Calculated properties

At the LDA level, TaWCrC (space group P-3m1, no. 164) (P-3m1 order with 0% unlike pairs) shows a cell volume per atom of 12.6 A^3/atom. According to GGA-PBEsol, Zr2N (space group P4_2/mnm, no. 136) (+2.4% uniaxial strain along [001]) has a cell volume per atom of 15.9 A^3/atom. According to PET-OMat-S (machine-learned potential), Zr3Si3N8 (space group R3, no. 146) has a lowest optical-branch frequency at the BZ center (negative for an imaginary mode) of 105.5 1/cm. According to GGA-PBEsol, CdZnO2 (space group P3m1, no. 156) (+2% biaxial strain in the (0001) plane, other dimensions held) has an energy relative to the unstrained structure of 7.448 meV per atom and an average in-plane normal stress (+ tensile, − compressive) of 4.365 GPa. At the rVV10 level, PbP (space group C2/m, no. 12) shows an average DOS within approximately ±0.4 eV of the Fermi level of 0.420 states/eV per atom. According to PET-OMat-S (machine-learned potential), CuPt-type InGaAs2 has a bulk modulus B of 51 GPa. According to MACE-MPA-0 (machine-learned potential), LaNdB4C4 (space group P4/m) has a bulk modulus B of 199 GPa. At the GGA-PBE level, Mg2PbSn2S5 (space group I4/mmm, no. 139) shows a length of lattice vector a of 4.058 Å, a c-axis lattice parameter of 28.02 Å, a calculated density of 4.704 g/cm^3, an average nearest-neighbor distance ⟨dNN⟩ of 2.638 Å, a shortest Mg–neighbor distance in the first coordination shell of 2.507 Å and a longest Mg–neighbour distance in the first coordination sphere of 2.870 Å. Experimentally, PbTe (Fm-3m) has a density of 8.16 g/cm³ (300 K). According to rev-vdW-DF2, PbTe (space group Cmcm) has a calculated density of 8.189 g/cm^3, an average nearest-neighbor distance ⟨dNN⟩ of 3.042 Å, a length of lattice vector a of 4.524 Å, a unit cell dimension b of 12.66 Å, a c-axis lattice parameter of 4.741 Å and an average distance from the Te site to its 5 nearest neighbors of 3.230 Å. At the GGA-PBE level, NaCrTeS4 (space group P2/m, no. 10) (-1.5% uniaxial strain along [010]) shows a largest local magnetic moment (spin contribution) of 2.848 Bohr magnetons, an energy relative to the unstrained structure of 1.581 meV per atom and a σ (uniaxial, tension positive) of -1.367 GPa. According to PBE0, Al3As2Sb (space group P3m1, no. 156) has a theoretical electronic band gap of 2.09 eV. At the PET-MAD-S 1.6 (machine-learned potential) level, Pd3Nb2Se8 (space group Pbam, no. 55) (+1% biaxial strain in the (001) plane) shows an energy relative to the unstrained structure of 0.525 meV per atom and an average in-plane normal stress (+ tensile, − compressive) of 0.368 GPa.